Q: What does r2SCAN meta-GGA give for Mg3Pt4Ga (I4/mmm)?
A: The resistivity × MFP, worst axis is 17.0 ×10⁻¹⁶ Ω m².

Task: estimate the r2SCAN meta-GGA result for Cu2AuGa2 (C2/m, No. 12).
Answer: resistivity × MFP, worst axis 13.4 ×10⁻¹⁶ Ω m²

Q: What does r2SCAN meta-GGA give for MgCu2Si2 (I4/mmm, No. 139)?
A: The resistivity × MFP, worst axis is 11.5 ×10⁻¹⁶ Ω m².

Q: What does r2SCAN meta-GGA give for CaIrGeSi2 (I4mm, No. 107)?
A: The resistivity × MFP, worst axis is 18.7 ×10⁻¹⁶ Ω m².

Task: estimate the r2SCAN meta-GGA result for Pd6CuAl2 (P4_2/mnm, No. 136).
Answer: resistivity × MFP, worst axis 12.2 ×10⁻¹⁶ Ω m²

Q: What does r2SCAN meta-GGA give for MgAu6 (P4/mmm, No. 123)?
A: The resistivity × MFP, worst axis is 14.2 ×10⁻¹⁶ Ω m².

Task: estimate the r2SCAN meta-GGA result for Gd2Ni2Al (Immm, No. 71).
Answer: resistivity × MFP, worst axis 20.8 ×10⁻¹⁶ Ω m²

Q: What does r2SCAN meta-GGA give for Pd5AuIn3 (P6_3/mcm, No. 193)?
A: The resistivity × MFP, worst axis is 14.6 ×10⁻¹⁶ Ω m².

Task: estimate the r2SCAN meta-GGA result for MgAgAl (Imma).
Answer: resistivity × MFP, worst axis 18.6 ×10⁻¹⁶ Ω m²

Q: What does r2SCAN meta-GGA give for LiPdPtGa (I-4m2)?
A: The resistivity × MFP, worst axis is 17.0 ×10⁻¹⁶ Ω m².

Task: estimate the r2SCAN meta-GGA result for Ba3Mg2In7 (R-3m, No. 166).
Answer: resistivity × MFP, worst axis 26.6 ×10⁻¹⁶ Ω m²

Q: What does r2SCAN meta-GGA give for Fe2PdAu (P4/mmm, No. 123)?
A: The resistivity × MFP, worst axis is 11.2 ×10⁻¹⁶ Ω m² and the charge-current spin polarization Pj is 33 %.

Q: What does r2SCAN meta-GGA give for MoPt3 (Pmmn)?
A: The resistivity × MFP, worst axis is 46.6 ×10⁻¹⁶ Ω m².

Task: estimate the r2SCAN meta-GGA result for Ru2MnGe (P4/mmm, No. 123).
Answer: resistivity × MFP, worst axis 18.7 ×10⁻¹⁶ Ω m² and charge-current spin polarization Pj 58 %

Q: What does r2SCAN meta-GGA give for FeSb2 (iron diantimonide) (Pnnm, No. 58)?
A: The resistivity × MFP, worst axis is 114 ×10⁻¹⁶ Ω m².

Task: estimate the r2SCAN meta-GGA result for Zr6As2O (C2/m, No. 12).
Answer: resistivity × MFP, worst axis 40.0 ×10⁻¹⁶ Ω m²

Q: What does r2SCAN meta-GGA give for BaAuGa2Sn (I4mm, No. 107)?
A: The resistivity × MFP, worst axis is 32.0 ×10⁻¹⁶ Ω m².

Task: estimate the r2SCAN meta-GGA result for Ca4AgAu3 (I4/mmm, No. 139).
Answer: resistivity × MFP, worst axis 10.5 ×10⁻¹⁶ Ω m²

Q: What does r2SCAN meta-GGA give for ScHfIn6 (P4/mmm, No. 123)?
A: The resistivity × MFP, worst axis is 16.7 ×10⁻¹⁶ Ω m².

Task: estimate the r2SCAN meta-GGA result for Ni2CuAl3 (P4/mmm, No. 123).
Answer: resistivity × MFP, worst axis 12.3 ×10⁻¹⁶ Ω m²

Q: What does r2SCAN meta-GGA give for Hf4ZnP (I422, No. 97)?
A: The resistivity × MFP, worst axis is 17.5 ×10⁻¹⁶ Ω m².

Q: What does r2SCAN meta-GGA give for Mg4RhCu (I422, No. 97)?
A: The resistivity × MFP, worst axis is 40.7 ×10⁻¹⁶ Ω m².

Q: What does r2SCAN meta-GGA give for Ba3CaGa3 (P6_3/mmc, No. 194)?
A: The resistivity × MFP, worst axis is 52.2 ×10⁻¹⁶ Ω m².

Q: What does r2SCAN meta-GGA give for HfTi2Ni2 (P4/mbm)?
A: The resistivity × MFP, worst axis is 22.4 ×10⁻¹⁶ Ω m².